{"formula": "(0001) SrIn3 surface", "sg": "P63/mmc", "case": "5.0 Å thick layer", "xc": "PBE+D3(BJ)", "work function φ [eV]": 3.39}
{"formula": "Cs2MnH5F", "sg": "I4mm", "xc": "DFT-PBEsol", "remark": "doubtful", "direction-averaged hole mass mh (harmonic mean) [mₑ]": 3.028, "largest local spin magnetic moment μ_spin [μ_B]": 2.174}
{"formula": "lead(II) oxide", "sg": "P4/nmm", "case": "two-dimensional crystal, 4-layer slab", "xc": "DFT (LDA)", "ionization potential [eV]": 4.46}
{"formula": "Y2CO", "sg": "R-3m", "case": "Cl replacing O (Cl_O), 1 of 7 replaced", "xc": "DFT-PBE", "remark": "doubtful: the average over energy may be far from the value at the Fermi level itself, and can even change the other way", "DOS within ~0.4 eV of EF [states/eV per atom]": 0.109}